DFT results

Task: estimate the ωB97M-V//ωB97X-D3(BJ) result for the gas-phase dissociative ionization e⁻ + SiCl3(O2CH) → SiCl3 + O2CH⁺ (rearranged) + 2 e⁻ (remark: not checked against measurements).
Answer: thermochemical threshold energy at 0 K 12.56 eV

Task: estimate the HSE06-D3(BJ)//r²SCAN+rVV10 result for the reaction SiH3Cl → SiH3* + Cl* (opening one of the surface's Si-O bonds) on dried amorphous SiO2, with strained, exposed Si and 1.4 free OH per nm² (1.45 nm² cell) (remark: r2SCAN+rVV10 missed its lab check on barriers; an unconfirmed saddle; one patch of a glass that a learned potential made; the slab has a lower form).
Answer: activation barrier (from the adsorbed state) 0.33 eV and transition-state energy (relative to the separated reactants) -0.22 eV

Task: estimate the HSE06 on r²SCAN geometries result for a Zn atom (neighbours O at 1.98, 1.99 and 2.01 Å; H at 1.73 Å; nearest metal Ga at 3.13 Å; 1.73 Å from the defect) at interstitial H (charge -1; as H on metal; nearest metals Zn at 1.7 Å, Zn at 1.8 Å, Zn at 3.5 Å, Ga at 3.6 Å and In at 3.7 Å) in low-density amorphous structure of InGaZnO$_4$ at 5.24 grams per cubic centimetre (remark: such values missed their lab check; a learned potential made the glass; usually not the lowest form at this charge; includes a lasting rearrangement of the glass).
Answer: quadrupole coupling C_Q of ⁶⁷Zn -9.2 MHz and field-gradient asymmetry η 0.22

Task: estimate the HSE06 (partly with r²SCAN force constants) + T-matrix and Boltzmann transport result for Ti at the Al position (TiAl) in cubic aluminum phosphide (charge +1, no free-carrier scattering, 1e20 defects/cm³) (remark: the same calculation in r2SCAN missed its lab check on dopants that give free carriers; the defect's scattering is probably a little low).
Answer: lattice thermal conductivity at 300 K (with only the defect's force-constant change) 68.0 W/(m K)

Q: What does HSE06 on r²SCAN+rVV10 geometries give for yttrium-doped wurtzite GaN (8.33% of cation sites) (stress-free, one quasi-random Ga44Y4N48 cell, lowest unconstrained path found for polarization reversal in 48 formula units) (remark: not checked against measurements)?
A: The switching barrier is 92.5 meV per formula unit.

Q: What does HSE06-D3(BJ)//r²SCAN+rVV10 give for the reaction [C4H10O3P]H* + HfI4 → [C4H10O3P]HfI3* + HI at a full inhibitor layer of butylphosphonic acid (bound by BuPO3H2 + OH* → PC4H10O3* + H2O; 3.3 per nm²) on amorphous HfO2 with 6.7 OH per nm² (1.19 nm² cell) (remark: not checked against measurements; one patch of a glass that a learned potential made; the top may be a constrained point on the way into the layer)?
A: The transition-state energy (relative to the separated reactants) is -0.69 eV.

Task: estimate the PBEsol ΔSCF on r²SCAN+rVV10 geometries result for an O atom (bonded to C, and to W of the surface) of intact adsorbed CO on bare W(110) surface (coverage 0.88 per nm²) (remark: its lab check passed, but had no case like this).
Answer: core-level O 1s binding energy (from the Fermi level, calibrated to one measured line) 531.15 eV

Q: What does transition-state theory on ωB97M-V//r²SCAN+rVV10 give for the reaction SiH2Cl* + H* → SiH2* + HCl(g) (elimination from an adsorbed fragment; the group's Cl leaves with the other site's H) at an atom of a step's edge and the lower terrace's nearest (C-SiH2Cl and Si-H) on otherwise H-terminated 4H-SiC(0001) with bilayer steps (2.62 nm² cell) (remark: not checked against measurements; the reference surface relaxed to a lower form)?
A: The log10 of the rate constant of crossing the barrier in s⁻¹ (1100 °C) is 3.9, the log10 of the rate constant of crossing the barrier in s⁻¹ (1350 °C) is 5.4 and the log10 of the rate constant of crossing the barrier in s⁻¹ (1600 °C) is 6.6.

Task: estimate the harmonic transition-state theory on r²SCAN+rVV10//rev-vdW-DF2 result for Si$_3$H$_8$* + Cl* → SiH$_3$SiH$_2$SiH$_2$* + HCl* on Si-terminated Mo$_3$Si(110) (remark: the same calculation in rev-vdW-DF2 missed its lab check on barriers).
Answer: log10 of the forward rate constant in s⁻¹ (200 °C, per site at unit coverages) 1.4, log10 of the forward rate constant in s⁻¹ (300 °C, per site at unit coverages) 3.4 and log10 of the forward rate constant in s⁻¹ (400 °C, per site at unit coverages) 4.8

Q: What does RPBE//r²SCAN+rVV10 give for the ligand transfer O* + MoF6 → O-MoF5* + F*, which hands F to a top Ga atom (originally bonded to 3 O) on bare β-Ga2O3(010) (1.37 nm² cell) (remark: not checked against measurements; the surface is metastable, as it has a lower form)?
A: The reaction energy (from the separated reactants to the product) is -0.72 eV.

Task: estimate the r²SCAN+rVV10 result for the reaction Si-Si + HF → Si-F + H-Si of one molecule with one Si-Si bond in hydrogenated amorphous silicon carbide (SiC:H) with 42% H (modelled as Si40C44H60) (at one 2.49 Å bond picked for a low product, with the attacked Si bonded to 1 H, 2 C and 1 Si, and the leaving Si to 3 C and 1 Si at angles of 98°, 107° and 135° to the bond) (remark: not checked against measurements; the glass is a bond-switching model).
Answer: energy of the molecule beside the bond before it reacts (relative to the free gas and the empty glass) -0.37 eV

Q: What does LAK give for As1 Cu1 Ge1 Zr1 (P4/nmm, no. 129) (r2SCAN structure)?
A: The mean Fermi velocity is 7.33 ×10⁵ m/s.

Task: estimate the ωB97M-V//ωB97X-D3(BJ) result for gaseous SH (name: sulfanyl radical) (remark: not checked against measurements).
Answer: vertical ionization energy 10.40 eV, adiabatic ionization energy 10.39 eV, vertical electron affinity 2.26 eV and anion vertical detachment energy 2.26 eV

Q: What does RPBE ΔSCF on r²SCAN+rVV10 geometries give for a Ga atom (in C2H6Ga; bonded to 2 C, and to 3 Ru of the surface) of the adsorbed product of the step GaMe3 → GaMe2* + Me* on bare Ru(0001) surface (coverage 0.99 per nm²) (remark: not checked against measurements; the product may have lower forms)?
A: The core-level Ga 2p3/2 binding-energy shift (relative to Ga bonded to 3 C in gaseous GaMe3, after adding the adsorbate-free surface's work function) is -2.11 eV.

Task: estimate the r²SCAN ΔSCF on r²SCAN+rVV10 geometries result for an F atom (in F6Mo; bonded to Mo; one of 2 alike) of reacted MoF6 (split into F5Mo (on N and Ta) and F (on Ta)) on bare cubic TaN(100), distorted (coverage 0.65 per nm²) (remark: its lab check passed, but had no case like this; the thin slab distorts; the surface is metastable, as it has a lower form; the slab is probably too thin, so it may be 0.4 eV off; other products may be lower).
Answer: core-level F 1s binding energy (from the Fermi level, calibrated to one measured line) 683.43 eV

Task: estimate the PBEsol + Boltzmann transport with a constant mean free path result for Ni2 Sc2 Sn1 (P4/mbm, no. 127) (r2SCAN structure) (remark: the same calculation in r2SCAN missed its lab check; the mean Hall coefficient's sign depends on the scattering that is assumed; so anisotropic that a polycrystal's value can lie far from the mean).
Answer: ordinary weak-field Hall coefficient at 295 K (negative if electron-like) (field along a) -0.078 ×10⁻¹⁰ m³/C, ordinary weak-field Hall coefficient at 295 K (negative if electron-like) (field along c) -2.45 ×10⁻¹⁰ m³/C and ordinary weak-field Hall coefficient at 295 K (negative if electron-like) (averaged over directions) -0.870 ×10⁻¹⁰ m³/C